Computed values

formula	space group	functional	remark	highest phonon wavenumber at q = 0 (without LO–TO splitting) [cm-1]
tetragonal La6MgInC2	P4/mmm	SevenNet-0 (machine-learned potential)	without LO-TO splitting	347
tetragonal RbNaMgF4	P4/mmm	SevenNet-0 (machine-learned potential)	without LO-TO splitting	486